DFT results

According to optB88-vdW, Ca2HFBrCl (I212121) (remark: doubtful) has a hole mass (harmonic mean over directions) of 1.566 m_e. At the mBEEF level, Pb2SrSe3 (Immm, orthorhombic) shows a hole mass (harmonic mean over directions) of 0.261 m_e. According to MGGAC, MgBa2B2S6 (C2/m, monoclinic) (remark: doubtful) has a hole mass (harmonic mean over directions) of 0.840 m_e. At the DFT-PBEsol level, Ga4Al2P5As (P1, triclinic) shows a hole mass (harmonic mean over directions) of 0.236 m_e, a shear modulus (Hill average) of 48.81 GPa, a Young's modulus (Hill average) of 122.4 GPa, a highest zone-centre vibration of the computed cell of 440.9 cm⁻¹, an energy of mixing from Ga6P5As and Al6P5As in the C2 structure of 4.754 meV/atom and a Poisson's ratio (Hill average) of 0.254. According to DFT-r2SCAN, ordered CdSe0.5S0.5 (P3m1, trigonal) has a hole mass (harmonic mean over directions) of 0.324 m_e. According to r²SCAN+D4, Cs2TeCl4Br2 (I4/mmm, tetragonal) has a hole mass (harmonic mean over directions) of 1.420 m_e. According to DFT-r2SCAN, zinc blende beryllium polonide has a hole mass (harmonic mean over directions) of 0.195 m_e. At the DFT-HSE06 level, SnGa2CaO6 (R-3, rhombohedral) (remark: doubtful) shows a hole mass (harmonic mean over directions) of 1.591 m_e. At the rev-vdW-DF2 level, a freestanding sheet of ordered WSe0.5Te1.5 (P2/m, monoclinic) (4-layer-thick film) shows a hole mass (harmonic mean over directions) of 1.381 m_e. At the mBEEF level, In2Zn4AsPN8 (Pm, monoclinic) (remark: doubtful) shows a hole mass (harmonic mean over directions) of 1.038 m_e. According to DFT-PBEsol, InCsBr3 (R-3, rhombohedral) has a hole mass (harmonic mean over directions) of 0.526 m_e. At the vdW-DF-cx level, MgTe (Fm-3m) (remark: doubtful) shows a hole mass (harmonic mean over directions) of 0.440 m_e.